{"formula": "zinc-blende GaAs", "sg": "F-43m", "case": "Pt on Ga's site, charge -2, spin 1/2, about Cs symmetry, nucleus: As with 4 Ga at 2.45 to 2.48 Å, 6.26 Å from the atom with the most spin, mean of 2 alike", "xc": "DD-PBE0 on HSE06 geometries", "remark": "the isotropic part lacks core polarization", "⁷⁵As isotropic hfcc [MHz]": 48.1, "⁷⁵As anisotropic HFCC (A∥ − A_iso)/2 [MHz]": 8.94}
{"formula": "hafnium(IV) silicate", "sg": "I4₁/amd", "case": "Si–H complex (Si_Hf–Hᵢ), charge -1, atom: Si with 1 H at 1.40 Å and 3 O at 1.67 to 1.72 Å, part of the defect", "xc": "r²SCAN", "ground-state Bader charge of Si [e]": 2.98, "change in Si Bader charge relative to the perfect crystal [e]": -0.21}
{"formula": "cubic yttrium sesquioxide", "case": "Al–vacancy complex (AlY–VO), charge -2, C1 symmetry, local vibrational mode: the highest of 2, mainly a stretch of O-Al", "xc": "r²SCAN", "remark": "may lie within the host's longitudinal optical band", "proportion of the vibrational mode's kinetic energy carried by an O neighbour 1.83 Å away from the Al of the defect (greater share of 2 such neighbours)": 0.31, "kinetic energy distribution (KED) fraction for the Al atom in the defect": 0.15, "kinetic energy distribution (KED) fraction for one oxygen atom in the vicinity of the defect": 0.10, "mode kinetic energy fraction on O at 1.83 Å from the defect Al atom (lower value of 2 such neighbors)": 0.07}
{"formula": "reaction Mo((CH3)3CNH)((CH3)3CN)N* + H* → Mo((CH3)3CN)N* + (CH3)3CNH2* on Mo/N-terminated β-Mo2N(001)", "xc": "rev-vdW-DF2", "remark": "this method missed its lab check; the barrier may be far too high, as the path may not begin at the reactant's lowest pose; only an estimate, as no saddle converged", "reaction barrier referenced to the separately adsorbed reactants [eV]": 1.96}
{"formula": "F-43m BP with [C_B] = 2.7×10²¹ cm⁻³ (6.25% of B sites)", "case": "periodic dopants in the neutral charge state, lattice vectors of the r2SCAN-relaxed undoped host, spin-orbit effects omitted", "xc": "r²SCAN", "remark": "not checked against measurements", "free-electron density normalized to the dopant density (n/N_dop)": 1}
{"formula": "HfO₂(1̄11) (monoclinic, hydroxylated, 2.3 terminal OH + 2.3 bridging OH + 2.3 H₂O per nm²)", "case": "C atom (in C8H26N4Zr; bonded to 3 H and N; one of 8 alike) of reacted Zr(NMe2)4 (turned into C8H26N4Zr (with H2 from the slab, on O)), θ = 0.76 nm⁻²", "xc": "PBEsol ΔSCF on r2SCAN+rVV10 geometries", "remark": "its lab check passed, but had no case like this; other products may be lower", "C 1s BE (vs. E_vac of the adsorbate-free surface, one-point calibration to experiment) [eV]": 290.99}
{"formula": "elementary step HCHO* → HCO* + H* on the N-terminated (101̄1) surface of ε-phase TaN", "xc": "optB88-vdW//rev-vdW-DF2", "remark": "the same calculation in rev-vdW-DF2 missed its lab check", "transition-state energy relative to the adsorbed reactant [eV]": 0.63, "transition-state energy referenced to the vapor-phase reactant [eV]": -2.58}
{"formula": "amorphous mixed oxide of indium, gallium and zinc in the atomic proportions 5:1:3", "case": "In atom (neighbours O at 2.12, 2.14, 2.18, 2.19, 2.44 and 2.59 Å; nearest metal Zn at 3.31 Å; 2.68 Å from the defect) at interstitial H (charge +1; as a hydroxyl; nearest metals In at 2.6 Å, In at 2.6 Å, In at 2.7 Å, In at 2.7 Å and In at 2.8 Å)", "xc": "r²SCAN", "remark": "not checked against measurements; a learned potential made the glass; without the cell's charged background, about 0.2 eV higher per unit of positive charge; with the core hole its sign may differ", "ΔEB(In 1s, initial state) with respect to the pristine-film In average [eV]": 0.42, "defect-induced initial-state shift in the In 1s binding energy of the same atom [eV]": 0.26}
{"formula": "Ni(CO)4 adsorbed on Ni/Si-terminated NiSi(111) precovered with 5.2 Cl per nm²", "case": "1.16 nm² cell", "xc": "rev-vdW-DF2", "remark": "this method missed its lab check on clean surfaces; an adsorbed state may be short-lived; it binds differently on the clean surface", "change in adsorbate binding energy from the clean surface (positive = weakened, negative = strengthened) [eV]": 0.79}
{"formula": "vitreous La₂Si₂O₇", "case": "reaction La-O + HCl → La-Cl + H-O of one molecule with one La-O bond, for a single typical 2.51 Å bond, target La 7-fold coordinated by O, leaving O attached to 1 Si and 2 La at 97° and 136° to the bond", "xc": "rev-vdW-DF2 on r2SCAN+rVV10 geometries", "remark": "the same calculation in r2SCAN+rVV10 missed its lab check on reaction energies; a learned potential made the glass; other bonds change too; the search is unsure in glasses with a metal; the molecule falls apart with no barrier; the attacked bond doesn't fully break; includes a lasting rearrangement of the glass", "reaction energy relative to the gas-phase molecule and the pristine glass (negative = exothermic) [eV]": 0.34}
{"formula": "gas-phase insertion reaction of SiHCl with HfF₄ giving Hf(SiHClF)F₃", "xc": "transition-state theory with Eckart tunneling on CCSD(T)//ωB97X-D3(BJ)", "remark": "the same calculation in ωB97M-V missed its lab check on rates; in ωB97M-V at 300 °C it's limited by collisions, so only an upper bound; overstated, as the saddle lies below the reactants; may be far slower at low pressure; its basis overbinds saddles with such heavy atoms, so the barrier is probably too low", "log₁₀[k∞(100 °C)/(cm³ molec⁻¹ s⁻¹)]": -9.5, "log₁₀[k∞(200 °C)/(cm³ molec⁻¹ s⁻¹)]": -9.5, "log₁₀[k∞(300 °C)/(cm³ molec⁻¹ s⁻¹)]": -9.4, "log₁₀[k∞(400 °C)/(cm³ molec⁻¹ s⁻¹)]": -9.5}
{"formula": "uncharged aqueous species [Ce(C₆H₅O₇)(OH)(H₂O)₄]", "case": "square antiprismatic, singlet, ligand bound by 1 alcohol O and 2 carboxyl O, protonated at carboxyl O; ligand, in any protonation state: citrate", "xc": "ωB97M-V/SMD//B3LYP-D4 with no outer waters", "net atomic charge of cerium from intrinsic atomic orbitals [e]": 1.33, "IAO charge on the 2-hydroxypropane-1,2,3-tricarboxylate ligand [e]": -1.74, "IAO group charge averaged over the water ligands [e]": 0.18, "OH ligand charge (IAO) [e]": -0.29, "maximum hydrogen IAO charge [e]": 0.431}
{"formula": "the aqueous cleavage of the Ge-Ge bond of GeH2-Ge on an edge of a ten-atom cage cut from germanium and capped with H, as on a (100) face (a cluster model of germanium) by water", "case": "3 further explicit waters, in pure water, direct path with no adduct", "xc": "ωB97M-V/SMD//B3LYP-D4", "remark": "this method missed its lab check; no saddle was found, so a constrained structure stands in for it", "G_TS1 − ΣG(isolated reactants) at 25 °C (forming Ge–O and breaking Ge–Ge with H transfer) [kJ mol⁻¹]": 164.6}
{"formula": "gallium mononitride", "case": "Ca–P complex (CaGa–PN), spin magnetic moments of 1 and 0 μB in charge states +2 and +1, respectively, metastable in charge state +1", "xc": "DD-r2SCAN", "remark": "it has rearranged away from the named sites; one charge is never the lowest (negative U); from an extrapolated curve; such barriers missed their lab check, and real ones can be far lower", "classical barrier for hole capture at charge state +1 (configuration-coordinate diagram) [eV]": 0.03}
{"formula": "the reaction CH3NH* → CH3N* + H* on Al/Cu-terminated η2-CuAl(001) (axes b < c < a)", "xc": "rev-vdW-DF2", "remark": "this method missed its lab check", "transition-state energy relative to the adsorbed reactant [eV]": 1.48}
{"formula": "amorphous InGaO_x (In/Ga = 1/2)", "case": "Ga atom (neighbours O at 1.88, 1.91, 1.92 and 1.93 Å; H at 1.72 Å; nearest metal Ga at 2.83 Å; 1.72 Å from the defect) at interstitial H (charge -1; as H on metal; nearest metals Ga at 1.7 Å, In at 2.1 Å, Ga at 2.5 Å, Ga at 3.1 Å and Ga at 3.4 Å)", "xc": "LAK ΔSCF on r2SCAN geometries", "remark": "not checked against measurements; a learned potential made the glass; usually not the lowest form at this charge; without the cell's charged background, about 0.2 eV higher per unit of positive charge", "EB(Ga 2p) − ⟨EB(Ga 2p, defect-free film)⟩ [eV]": -0.21}
{"formula": "third intermediate in the aqueous cleavage of the Si-O bond of Si(NH2)(OH)2-OSiH3 (a cluster model of silicon oxynitride) by OH⁻ with N(CH3)4⁺", "case": "3 further explicit waters, etchant at 1 mol/L, its parts already together, associative path; at this point: adduct", "xc": "B3LYP-D4/C-PCM", "Si(central)–O(leaving) bond length [Å]": 1.765}
{"formula": "Hf₀.₅Zr₀.₅O₂ in the polar orthorhombic Pca2_1 structure with Mg replacing 3.12% of the cations and O vacancies on 1.56% (compensating) and 1.56% (uncompensated) of the O sites", "case": "zero stress, one Zr₁₆Hf₁₅MgO₆₂ SQS supercell, coherent switching path through the t-phase", "xc": "DFT-LDA", "remark": "not checked against measurements", "transition-state energy for polarization switching, relative to the initial polar state [meV per formula unit]": 47.6, "ΔE(reversed − initial), same dopant site occupancy [meV per formula unit]": 13.9, "spontaneous polarization Ps (half the switched charge along c) [μC/cm2]": 52.6}
{"formula": "Ru(0001) with a quarter monolayer of atomic oxygen adsorbed at hcp hollows in a (2×2) arrangement", "case": "surface O atom (bonded to 2 Ru, and to Mo of the adsorbate; 0.5 Å above the adsorbate-free surface's top heavy atom) beside intact adsorbed Mo(C6H6)2, θ = 0.99 nm⁻²", "xc": "RPBE ΔSCF on r2SCAN+rVV10 geometries", "remark": "its lab check passed, but had no case like this; partly dissociated, with a bond stretched by over 18%; at best metastable, as a reacted form is lower; a bond of the surface opens", "binding energy of the O 1s photoemission line (zero at the Fermi level, calibrated using one measured line) [eV]": 530.27}
{"formula": "MoHCl₃ + AlH₃ → MoH₂Cl₂ + AlH₂Cl (gas-phase ligand exchange)", "xc": "ωB97X-D3(BJ)", "length of the first reactant's molybdenum–chlorine bond undergoing reaction [Å]": 2.22, "Mayer bond order of the reacting Mo-Cl bond in the first reactant": 1.10, "Hirshfeld charge of Mo in the first reactant [e]": 0.57, "length of the aluminum–hydrogen bond that reacts in the second reactant [Å]": 1.59, "second-reactant Mayer bond order for the Al–H bond that undergoes reaction": 0.95, "Hirshfeld atomic charge q(Al) in the second reactant [e]": 0.49}
{"formula": "bare In0.5Ga0.5As(110)", "case": "etch step HF(g) → F (on 1 Ga) + H (on 1 As) (HF splitting its H-F bond, starting over Ga and As), 1.46 nm² cell", "xc": "RPBE//r2SCAN+rVV10", "remark": "not checked against measurements; the alloy is an ordered stand-in", "activation energy from the adsorbed state [eV]": 0.32, "saddle-point energy relative to the separated-reactant asymptote [eV]": 0.10, "ΔE‡_rev [eV]": 0.42}
{"formula": "amorphous InGaO_x (In/Ga = 2/1)", "case": "Ga atom (bonded to 4 O; to 5 O without the defect; 3.93 Å from the defect) at an O vacancy (charge +2; the missing O was bonded to 2 In and 1 Ga; nearest metals Ga at 1.9 Å, In at 2.5 Å, In at 2.8 Å, In at 3.2 Å and In at 3.6 Å)", "xc": "HSE06 on r2SCAN geometries", "remark": "such values missed their lab check; a learned potential made the glass; includes a lasting rearrangement of the glass", "⁷¹Ga NMR quadrupolar coupling parameter C_Q [MHz]": -14.5}
{"formula": "amorphous GaZnO_x (Ga/Zn = 1/5)", "case": "O atom (bonded to 1 Ga and 3 Zn; 2.92 Å from the defect) at an O vacancy (charge +2; the missing O was bonded to 1 Ga and 3 Zn; nearest metals Zn at 1.8 Å, Zn at 2.1 Å, Zn at 2.3 Å, Ga at 2.5 Å and Zn at 3.2 Å)", "xc": "r²SCAN", "remark": "not checked against measurements; a learned potential made the glass; without the cell's charged background, about 0.2 eV higher per unit of positive charge; with the core hole its sign may differ", "ΔEB(O 1s, initial state) with respect to the pristine-film O average [eV]": -0.06, "defect-induced initial-state shift in the O 1s binding energy of the same atom [eV]": 0.15}
{"formula": "amorphous SiO₂ bearing 4.1 OH groups per square nanometer", "case": "C atom (in a molecule with no bond to the surface; bonded to H and 2 C; one of 5 alike) of intact adsorbed benzaldehyde, θ = 0.69 nm⁻²", "xc": "HSE06 ΔSCF on r2SCAN+rVV10 geometries", "remark": "not checked against measurements; one small patch, and a learned potential made the glass; the surface is metastable, as it has a lower form; at best metastable, as a reacted form is lower", "core-level C 1s binding-energy shift (relative to C bonded to H and 2 C in gaseous benzaldehyde, a mean over 5 such atoms) [eV]": -0.50}